Computed values

r²SCAN predicts that an unsupported (112) film with a thickness of 1.13 nm, made of niobium arsenide (I4₁md) (thickness: 10 atomic layers, termination: asymmetric (Nb on top), adsorbate: F (ordered, top side only), coverage: 3.2 atoms/nm²) (remark: magnetic here, unlike the bulk, perhaps spuriously) has a vertical distance of fluorine above the slab's uppermost atom of 1.38 angstrom and a closest contact distance from adsorbed fluorine to any niobium atom of 2.16 angstrom.